Calculations on In substituting for Al in cubic Laves phase LaAl2 (Fd-3m) (1 in 16) with LDA yield a mean density of states in a window of roughly ±0.4 eV centred on EF of 0.640 states/eV per atom.
With r2SCAN, we obtain for barium cuprate (P3121, #152) a mean density of states in a window of roughly ±0.4 eV centred on EF of 0.520 states/eV per atom.
Calculations on copper at the gold position (Cu_Au) in AuPd2Se3 (P-3m1, #164) (1 out of 6) with rev-vdW-DF2 yield a mean density of states in a window of roughly ±0.4 eV centred on EF of 0.378 states/eV per atom.
With LDA, we obtain for CaNi4Sb2 (P42/mnm) a mean density of states in a window of roughly ±0.4 eV centred on EF of 0.895 states/eV per atom.